First-principles data

Crystal & Case & Functional & Remark & C_Q(⁷¹Ga) [MHz] \\
\hline
amorphous InGaZnO4 quenched at 3 K/ps & Ga atom (bonded to 4 O; 3.25 Å from the defect) at an O vacancy (charge +2; the missing O was bonded to 1 In, 1 Ga and 2 Zn; nearest metals Zn at 1.8 Å, Zn at 1.8 Å, Ga at 2.7 Å, In at 3.0 Å and Zn at 3.0 Å) & LAK on r2SCAN geometries & such values missed their lab check; a learned potential made the glass; includes a lasting rearrangement of the glass; the sign means little, as η is near 1 & 5.9 \\